Computed values

We ran r²SCAN on r²SCAN+rVV10 geometries on a surface Ir atom (bonded to 9 Ir, and to B of the adsorbate; 0.1 Å above the adsorbate-free surface's top heavy atom) beside reacted BMe3 (split into C2H6B (on Ir) and CH3 (on Ir)) on pristine iridium (111) substrate (coverage 0.98 per nm²) (remark: other products may be lower) and found that its ground-state QTAIM charge of Ir is -0.19 e and its Bader charge on core-ionised Ir, counting the hole's positive charge is -0.34 e.